{"compound": "gaseous TaF4(SMe)", "system": "name: tetrafluoro(methanethiolato)tantalum", "method": "G0W0@ωB97X-D3(BJ)//ωB97X-D3(BJ)", "remark": "not checked against measurements", "ionization energy of occupied level 1, counted from the highest, degenerate levels grouped [eV]": 10.4, "ionization energy of occupied level 2, counted from the highest, degenerate levels grouped [eV]": 11.4, "ionization energy of occupied level 3, counted from the highest, degenerate levels grouped [eV]": 13.5, "ionization energy of occupied level 4, counted from the highest, degenerate levels grouped [eV]": 14.8, "ionization energy of occupied level 5, counted from the highest, degenerate levels grouped [eV]": 14.9, "ionization energy of occupied level 6, counted from the highest, degenerate levels grouped [eV]": 15.2}
{"compound": "monoclinic ZrO2", "space_group": "P21/c, No. 14", "system": "gallium-gallium pair (GaZr–GaZr), lowest formation energy configuration for each q", "method": "DD-r2SCAN", "remark": "its two charges lie on unlike sites or axes; not checked against measurements", "(2-/0) transition level above the valence band [eV]": 1.88, "pressure coefficient of ε(0/-2) − EV [meV/GPa]": 4, "pressure coefficient of the depth of the (0/-2) charge transition level below the conduction band edge [meV/GPa]": -3}